First-principles data

A sheet of InGaTe2 was studied in DFT-LDA (remark: doubtful), where its electron affinity equals 4.46 eV.

Within r²SCAN, CaMg2MnSe4 [Fmmm] is found to have a largest on-site spin moment of 4.483 μB.

Within rev-vdW-DF2, arsenic-site tin (SnAs) in In4P3As [Pmm2] (1/4 substitution) (remark: doubtful: it includes the strain energy of another functional's geometry) is found to have a substitution energy E_sub of 1.43 eV.

Within PET-OMat-S+D3(BJ) (machine-learned potential), HgIn2PbI2Cl2 [Cm] is found to have a formation energy of -0.85 eV/atom.

Rh3Al4 [R-3m] was studied in WC, where its computed band-gap energy equals 0.00 eV.

The (110) surface of ZrMoO4 [I41/amd] (7.0 Å film) was studied in r²SCAN (remark: doubtful: two programs disagree under PBEsol), where its surface energy γ equals 1.45 J m-2.

Within GGA-PBEsol, Tl substituting for Pb (3-fold site) in Pb3O4 [P42/mbc] (1 in 12) is found to have a substitution energy E_sub of 1.76 eV.

A neutral I vacancy in KSrBrI2 [Cmcm] (30-atom cell, from the pure elements) was studied in PET-OMat-S+D3(BJ) (machine-learned potential), where its ΔE_f equals 3.69 eV.

Within r²SCAN, a neutral Sc vacancy in ScAsO3 [R3m] (35-atom cell) is found to have a net spin magnetic moment per cell of 1 μB and a largest on-site spin moment of 0.133 μB.

Within DFT-LDA, the (100) surface plane of TaIr2Ga [I4/mmm] (slab thickness = 6.0 Å) (remark: doubtful) is found to have a density of electronic states g(E) within roughly 0.2 eV on either side of the Fermi level of 0.923 states/eV per atom.

Within TASK, nitrogen-site chlorine (ClN) in cubic BN (1/16 substitution) is found to have a computed width of the largest electronic gap close to E_F of 3.210 eV and a computed electronic gap between occupied and empty levels of 0.000 eV. In experiments on undoped BN (zincblende, F-43m), the band gap is 6.4 eV (300 K, indirect).

A sheet of Sb6SeTe8 [C2/m] (1 layer thick) was studied in HSE06+D3, where its computed band-gap energy equals 0.99 eV.

Silver-site iron (FeAg) in AgAlTe2 [I-42d] (1/8 substitution) was studied in GGA-PBEsol, where its net spin magnetic moment per cell equals 3 μB and its largest on-site spin moment equals 2.669 μB.

Within r²SCAN, the (0001) surface plane of Ca4Zn2Al [R-3m] (slab thickness = 8.4 Å) is found to have an E_vac − E_F of 2.51 eV.

Within optB86b-vdW, Cr3B2 [P4/mbm] is found to have a density of electronic states g(E) within roughly 0.4 eV on either side of the Fermi level of 0.809 states/eV per atom.

Within HSE, IrPt2Al4 [C2/m] is found to have a density of electronic states g(E) within roughly 0.4 eV on either side of the Fermi level of 0.111 states/eV per atom.

Within r2SCAN+SOC, a neutral magnesium vacancy defect (VMg) in MgLa7 [Fm-3m] (Mg-rich environment, 32 atoms per supercell) is found to have a ΔE_f of 1.86 eV.

Within r²SCAN, the (11-20) surface of PrAlH6 [R-3m] (6.3 Å film) is found to have a net magnetic moment μ of 0.25 μB per atom.

Sc4RuPd3 [P4/mmm] was studied in GGA-PBEsol, where its formation energy equals -0.84 eV/atom.

The (100) surface plane of NaCuZrTe3 [Pnma] (slab thickness = 7.4 Å) was studied in GGA-PBEsol, where its E_vac − E_F equals 3.37 eV.

Within SevenNet-0+D3(BJ) (machine-learned potential), a neutral lithium vacancy defect (VLi) in LiMgCl2Br [P2_1/m] (30-atom simulation cell, with respect to the elemental phases) is found to have a ΔE_f of 3.39 eV.

The (010) surface plane of Sc2Te3 [P2_1/m] (slab thickness = 6.1 Å) was studied in DFT-LDA, where its computed direct band gap equals 0.738 eV.

HfMoSb [I4/mmm] was studied in r²SCAN, where its density of electronic states g(E) within roughly 0.4 eV on either side of the Fermi level equals 0.285 states/eV per atom.

Within MACE-MPA-0 (machine-learned potential), Pt substituting for Cu (site 2 of 2) in MgCu2Zn10 [P-1] (1 in 4) (remark: doubtful) is found to have a substitution energy E_sub of -1.05 eV.